DFT results

- PtPd8Sn2(001) slab (space group Immm, orthorhombic), 11.8 Å thick layer: hybrid DFT (HSE06) density of electronic states g(E) within roughly 0.2 eV on either side of the Fermi level 0.311 states/eV per atom
- AgNCO (space group R-3, rhombohedral), Fe on the Ag site (Fe_{Ag}), 1 out of 6: DFT (PBEsol) (remark: doubtful: the cell isn't fully relaxed) substitutional energy 0.6 eV
- Pt2NiAl3 (space group P4/mmm, tetragonal): DFT (PBEsol) K0 191 GPa
- Ti2CuAl3 (space group R-3m, rhombohedral): hybrid DFT (HSE06) density of electronic states g(E) within roughly 0.4 eV on either side of the Fermi level 0.612 states/eV per atom